Computed values

We ran optB88-vdW//rev-vdW-DF2 on the reaction Co(acac)2(g) + CH3CH(CH3)OH(g) → Co(s) + CH3C(CH3)O(g) + 4 C2H4(g) + 2 CO2(g) (acac: acetylacetonate) (remark: this method missed its lab check, putting depositions too far uphill) and found that its electronic contribution to the reaction energy is 2.74 eV, its Gibbs free energy of reaction at 200 °C and 1 bar partial pressure of each gas is -1.46 eV, its Gibbs free energy of reaction at 300 °C and 1 bar partial pressure of each gas is -2.25 eV and its Gibbs free energy of reaction at 400 °C and 1 bar partial pressure of each gas is -3.03 eV.
We ran r2SCAN on an O atom (bonded to 1 In and 3 Zn; 3.94 Å from the defect) at an O vacancy holding two H (charge +2; as one H on metal and a hydroxyl; the missing O was bonded to 2 In and 2 Zn; nearest metals Zn at 1.9 Å, In at 2.1 Å, Zn at 2.6 Å, In at 3.0 Å and In at 3.6 Å) in amorphous In-Zn oxide (In:Zn = 1:1) (remark: not checked against measurements; a learned potential made the glass; without the cell's charged background, about 0.2 eV higher per unit of positive charge; with the core hole its sign may differ) and found that its initial-state oxygen 1s core-electron binding energy minus its mean value in the film without defects is 0.04 eV and its initial-state O 1s core-level binding energy shift relative to the same atom in the defect-free structure is -0.02 eV.
When a near-interface Si_C defect in Al2O3/4H-SiC(0001) (0.5 Å into 4H-SiC from interface 2, the C face (000-1) against Al2O3, site bonded to 1 O + 3 Si) is calculated with TASK (remark: one site in one model; not converged with the cell's size; the same calculation in HSE06 missed its lab check), the +1/0 CTL referenced to the 4H-SiC VBM is 0.34 eV.
We ran HSE06 on r2SCAN geometries on an In atom (bonded to 5 O at 2.10 to 2.19 Å) in amorphous In-Zn-O with In:Zn = 1:5 (quenched, defect-free, sample ID 4) (remark: such values missed their lab check, which had only other elements; a learned potential made the glass) and found that its ¹¹⁵In C_Q is 133 MHz.
When CoCp2 adsorbed on aminated monoclinic HfO2(001), with 3.8 bridging NH2 and 3.8 bridging OH per nm² (0.95 intact molecules per nm²) is calculated with r2SCAN+rVV10 (remark: not checked against measurements; the surface is metastable, as it has a lower form), the adsorption energy (negative if bound) is -0.68 eV.
When the aqueous cleavage of the Si-O bond of Si(CH3)2-O in the ring Si(CH3)2O(SiH2O) (a cluster model of a low-k organosilicate) by water (helped by H3PO4) (1 M etchant, 3 more waters treated explicitly, associative channel) is calculated with r2SCAN-D4/SMD//B3LYP-D4 (remark: this method missed its lab check; a structure keeps a stray imaginary mode), the ΔG of the product complex vs. separated reactants (25 °C) is -84.8 kJ mol⁻¹.
When the reactant complex of the gas-phase oxygen transfer Cu(hfac) + N2O → CuO(hfac) + N2 (singlet; hfac: hexafluoroacetylacetonate) is calculated with ωB97M-V//ωB97X-D3(BJ) (remark: not checked against measurements), the 298 K enthalpy referenced to the isolated reactants is -63.0 kJ mol⁻¹.
We ran r2SCAN on Bi at the Al position in AlNi (Pm-3m) and found that its QTAIM atomic charge q(Bi) is -0.21 e, its μ(Bi) is 0 μB, its relaxation volume is 12.7 Å^3, its closest Bi-Ni contact is 2.60 Å and its closest Bi-Al contact is 2.95 Å.
We ran r2SCAN+rVV10 on the etch step F2(g) → F (on 1 O) + F (on 2 Zn) (F2 breaking its F-F bond) on bare amorphous InGaZnO4 (1.16 nm² cell) (remark: one patch of a glass that a learned potential made) and found that its vibrational zero-point correction to ΔE_ads of the unreacted molecule is 0.02 eV.
We ran ωB97M-V//r2SCAN+rVV10 on HCOOH adsorbed on fluorinated anatase TiO2(101), with 5.2 terminal F and 5.2 bridging F per nm² (coverage 0.86 per nm², intact) (remark: not checked against measurements) and found that its adsorption energy (negative if bound) is -0.49 eV.
When HBr adsorbed on fluorinated bixbyite Y2O3(111), with 9.3 F per nm² (coverage 0.52 per nm², reacted: split into Br (on Y) and H (on O), 1 Br-H bond opened) is calculated with rev-vdW-DF2//r2SCAN+rVV10 (remark: not checked against measurements; one of several forms of this termination; other products may be lower), the reactive chemisorption energy, gas-phase reference (negative = exothermic) is -1.49 eV.
When a 3-atom Sb cluster on bare TiC(100) (lowest heaped or upright form) is calculated with r2SCAN+rVV10, the closest Sb···Sb contact within the cluster is 2.72 Å, the closest contact with a surface C atom is 2.17 Å, the qB(cluster) is 0.20 e, the Σm_Hirshfeld over the cluster atoms (spin only) is 0.0 μB and the adhesion energy of the cluster to the support, without cluster relaxation energy (positive = attractive) is 4.38 eV.
When layered hexagonal GaN doped with 16.7 cat% In, held flat (on a wurtzite-phase (0001) template at -1% epitaxial strain, single quasirandom Ga40In8N48 supercell) is calculated with HSE06 on r2SCAN+rVV10 geometries (remark: not checked against measurements), the E_VBM − E_VBM(wurtzite film), aligned at the anions is -0.14 eV and the conduction-band minimum (CBM) position vs. that of the WZ film, with energies lined up at the anions is 0.08 eV.
We ran r2SCAN+rVV10 on the reaction Sn-O + CH3OH → Sn-OCH3 + H-O of one molecule with one Sn-O bond in amorphous SnO2 (at one 2.11 Å bond picked as typical, with the attacked Sn bonded to 6 O, and the leaving O to 3 Sn at angles of 104° and 104° to the bond, in the product) (remark: a learned potential made the glass; other bonds change too; the molecule falls apart with no barrier) and found that its leaving-group distance d(Sn–O_lg) at the attacked Sn is 3.28 Å, its r(Sn_attacked–O_molecule) is 2.13 Å, its O(molecule)–H(transferred) distance is 1.60 Å and its O···H distance (leaving atom to transferred atom) is 0.99 Å.
We ran rev-vdW-DF2 on CH3CH on a C54 TiSi2(131) surface terminated by both Si and Ti atoms (indexed with a < b < c) and found that its minimum bond length from adsorbed-species carbon to surface silicon is 1.88 Å, its minimum bond length from adsorbed-species carbon to surface titanium is 2.23 Å, its minimum bond length from adsorbed-species hydrogen to surface titanium is 2.03 Å, its d_max(C-H) within the adsorbate is 1.15 Å and its d(C–C) in the adsorbate is 1.51 Å.
We ran r2SCAN+rVV10 on the band of the Ge-O stretch of OH bonded to Ge (mixed with the torsion of OH bonded to Ge; one mode per cell) at the reacting site after the step Ge-O-H* + HfCl4 → Ge-O-HfCl3* + HCl (earlier: GeCl4 binds at O-H and loses Cl as HCl, then H2O replaces the grafted group's Cl with OH, releasing HCl (three times)) on (101) surface of α-cristobalite SiO2 with 4.9 Q³ silanols/nm² (A_cell = 1.6 nm²) (remark: such values missed their lab check in r2SCAN+rVV10; the product may have lower forms; less sure, as it couples to atoms that were held) and found that its ν̃_harm is 760 cm⁻¹.